DFT results

Compound; Space group; System; Method; Remark; Result
benitoite-type KMgP3O9; -; CB electrons; HSE06 + spin-orbit coupling; -; "S at carrier concentration 1e+18 cm⁻³ and T = 600 K -498 uV/K; S at carrier concentration 1e+19 cm⁻³ and T = 600 K -302 uV/K; S at carrier concentration 1e+20 cm⁻³ and T = 600 K -128 uV/K"
Hf-Fe-Ir-Al compound HfFeIrAl; F-43m; p-type conduction; r2SCAN + spin-orbit coupling; The undoped crystal's own electrons and holes change the coefficient by 10 μV/K or more up to 10¹⁹ per cm³ at 600 K and up to 10²⁰ at 900 K, and the second set's often at heavier doping and lower temperature too. Those values hang on the gap, and on giving electrons and holes the same relaxation time. HSE06 gives these bands a gap of 1.40 eV; "S at carrier concentration 1e+18 cm⁻³ and T = 900 K 59 uV/K; S at carrier concentration 1e+19 cm⁻³ and T = 900 K 130 uV/K; S at carrier concentration 1e+20 cm⁻³ and T = 900 K 214 uV/K; S at carrier concentration 1e+21 cm⁻³ and T = 900 K 114 uV/K"
PdSO4; C2/c; -; r²SCAN; -; "high-frequency dielectric constant 3.86; phonon contribution to the static permittivity 1.72; refractive index 1.96; optical anisotropy Δn 0.209; reflectance in the transparent region below the gap 0.106; electronic part of the polarisability (αel) 9.93 Å³ per formula unit"
Er-Ag-Pb compound ErAgPb; P-62m; -; r²SCAN; -; "rms displacement of Er along c at 298 K 0.094 angstrom; rms vibrational amplitude of erbium in a direction perpendicular to c at 298 K 0.105 angstrom; rms displacement of Ag along c at 298 K 0.163 angstrom; rms vibrational amplitude of silver in a direction perpendicular to c at 298 K 0.118 angstrom; rms displacement of Pb along c at 298 K 0.096 angstrom; rms vibrational amplitude of lead in a direction perpendicular to c at 298 K 0.109 angstrom"
Ca-Au-Al compound CaAuAl; Pnma; -; PBEsol + spin-orbit coupling; -; maximum phonon energy 34 meV
AuSbO3; C2/m; at 300 K; r²SCAN; -; "lattice thermal conductivity along the a axis 15 W m⁻¹ K⁻¹; phonon thermal conductivity along b 11 W m⁻¹ K⁻¹; κL,c 18 W m⁻¹ K⁻¹"
MgRuSbO6; P42nm; at 600 K; r²SCAN; -; "lattice thermal conductivity along the a axis within a single 100 nm grain 6.1 W m⁻¹ K⁻¹; lattice contribution to the thermal conductivity along b within one grain of size 100 nm 6.1 W m⁻¹ K⁻¹; c-axis κph within one 100 nm crystallite 6.3 W m⁻¹ K⁻¹"
hexagonal CsMgPO4·6H2O; -; -; r2SCAN+rVV10; "has imaginary modes; without LO-TO splitting"; highest optical phonon frequency at Γ 3378 cm^-1
In2CrTeO8; Cmmm; -; r²SCAN; -; "avg. on-site spring constant k of In 288 N/m; avg. on-site spring constant k of Cr 358 N/m; avg. on-site spring constant k of Te 660 N/m; avg. on-site spring constant k of O 230 N/m"
ordered W0.5Mo0.5TeS; P-6m2; at 300 K; r2SCAN+rVV10; -; "lattice thermal conductivity along the a axis 56 W m⁻¹ K⁻¹; phonon thermal conductivity along b 56 W m⁻¹ K⁻¹; κL,c 1.4 W m⁻¹ K⁻¹"
CoSO4; Pnma; at 600 K; r2SCAN+U; -; "lattice thermal conductivity along the a axis within a single 100 nm grain 1.8 W m⁻¹ K⁻¹; lattice contribution to the thermal conductivity along b within one grain of size 100 nm 1.6 W m⁻¹ K⁻¹; c-axis κph within one 100 nm crystallite 1.4 W m⁻¹ K⁻¹"
vanadium oxide (V2O5); P21/c; -; r2SCAN and r2SCAN+rVV10; -; highest infrared-active longitudinal optical mode frequency 1039 cm^-1